product complex of the gas-phase protolysis Sc(acac)3 + HCl → Sc(acac)2Cl + Hacac, singlet; Hacac: acetylacetone (enol), acac: acetylacetonate; ωB97X-D3(BJ); Sc-O bond length (bond that breaks during the reaction): 2.20 Å; Sc-O Mayer bond order (bond broken by the reaction): 0.29; H-Cl bond length (bond that breaks during the reaction): 3.79 Å; H-Cl Mayer bond order (bond broken by the reaction): 0.00; Sc–Cl distance (bond formed in the reaction): 2.40 Å; Sc-Cl MBO (bond formed on reaction): 0.89